Calculated properties

Be₃Fe (space group P4/mmm) (ε_[110] = +1.6%, uniaxial) was studied in PBEsol+DMFT (remark: not the ground state), where its largest lasting magnetic moment of any d shell in the paramagnetic regime equals 0.811 μ_B, its instantaneous d-shell moment (maximum over sites) equals 1.685 μ_B and its quasiparticle mass enhancement equals 2.430.